compound & symmetry & theory & elastic Debye temperature [K] \\
\hline
CdAlPTe & R3m & r²SCAN & 272.8 \\
Hf₅In₃ & Cmmm & r²SCAN & 254.4 \\
LiZn₂AlSe₄ & I4̄ & HSE & 279.2 \\
Mo₂RhNi & P4/mmm & r²SCAN & 481.9 \\